* RuSmGe(100) in #129, 6.4 Å thick layer: DFT-PBEsol D(E) averaged from about 0.2 eV below to about 0.2 eV above EF 3.579 states/eV per atom, electron spin polarization in an energy window around EF 83.90 %, max. atomic spin moment ms 5.614 μB
* Hf6ScN8 in #225, neutral oxygen at an interstitial site, 30-site supercell: LAK D(E) averaged from about 0.4 eV below to about 0.4 eV above EF 0.135 states/eV per atom
* PdV5(100) in #12, 4.4 Å thick layer: DFT-r2SCAN (remark: doubtful) vacuum work function 3.60 eV
* AlMoTi2(110) in #123, 11.4 Å thick layer: rev-vdW-DF2 D(E) averaged from about 0.2 eV below to about 0.2 eV above EF 1.037 states/eV per atom
* Pd3Ni3Sn2 in Pmmm, neutral Pd vacancy (next to 6 Ni, 2 Pd and 4 Sn), 32-atom cell, from the pure elements: r2SCAN+rVV10 energy of formation 1.60 eV
* Al8Ru(110) in #139, 11.9 Å thick layer: r2SCAN+SOC surface energy σ 1.19 J m-2
* RbMoCl6 in R-3m: DFT-r2SCAN cell volume per atom 28.2 Å^3/atom
* Pt5Ag in Cmmm, (100) surface, 7.9 Å film: DFT-r2SCAN vacuum work function 5.37 eV
* WSnO5 in #5, bismuth-on-tin substitution, 1 out of 4: DFT-r2SCAN ΔE_sub 2.93 eV
* AlGa7As8 in #146, titanium-on-gallium substitution (site 3 of 3), 1 out of 14: vdW-DF-cx total magnetization of the cell 0.926 μB, max. atomic spin moment ms 0.772 μB
* Cu2CdSiSe3Te in Cm, (010) surface, 4.1 Å film: DFT-HSE06 calculated lowest direct bandgap 2.525 eV
* Cd3Zn5Se4Te4 in R3m: MACE-MPA-0+D3(BJ) (machine-learned potential) bulk elastic modulus 48 GPa